Simulation summary

We ran r2SCAN meta-GGA on a neutral aluminum-on-antimony antisite (site 1 of 3) in Al6As2PSb3 (P3m1) (supercell size: 48 atoms) and found that its computed HOMO-LUMO gap is 0.000 eV.
When a chlorine substitutional on selenium (next to 6 Pb) in Pb3Se4Sn (Pm-3m) (12.5% Cl doping) is calculated with DFT (PBEsol), the computed HOMO-LUMO gap is 0.000 eV.